[SCAN] Ta3V7Si6 in P-62m: DOS near E_F (about ±0.4 eV) = 0.652 states/eV per atom
[PBE] Cl12HfWZr2 in No. 166 (remark: doubtful): DOS near E_F (about ±0.4 eV) = 0.434 states/eV per atom
[PBEsol] HfNi3Zr2 in No. 38: DOS near E_F (about ±0.4 eV) = 0.780 states/eV per atom
[r2SCAN] C3MoSi2 in No. 156: DOS near E_F (about ±0.4 eV) = 0.261 states/eV per atom
[r2SCAN] MoN2W in No. 9, (001) plane strained biaxially by -1%: DOS near E_F (about ±0.4 eV) = 0.341 states/eV per atom, strain energy = 3.903 meV per atom, average in-plane stress (tensile positive) = -5.652 GPa
[PBEsol] PdPtSi in No. 216: DOS near E_F (about ±0.4 eV) = 0.414 states/eV per atom
[PBEsol] CoIr in No. 166: DOS near E_F (about ±0.4 eV) = 1.288 states/eV per atom, largest atomic spin magnetic moment = 1.449 Bohr magnetons
[r2SCAN+D3(BJ)] NbWMo2S8 in Pmm2, -2% biaxial strain in the (010) plane: DOS near E_F (about ±0.4 eV) = 0.217 states/eV per atom, strain energy = 13.28 meV per atom, average in-plane stress (tensile positive) = -6.011 GPa
[PBE+D3(BJ)] CuIn4O8Zn in No. 216: DOS near E_F (about ±0.4 eV) = 0.257 states/eV per atom, electron spin polarization in an energy window around E_F = -74.53 %, largest atomic spin magnetic moment = 0.588 Bohr magnetons
[r2SCAN+rVV10] W2SeTe3 in Pm: DOS near E_F (about ±0.4 eV) = 0.217 states/eV per atom
[AM05] PdSe2 in Pa-3: DOS near E_F (about ±0.4 eV) = 0.561 states/eV per atom
[vdW-DF] FeLi2O3 in No. 12, (001) plane strained biaxially by -2%: DOS near E_F (about ±0.4 eV) = 0.417 states/eV per atom, largest atomic spin magnetic moment = 1.696 Bohr magnetons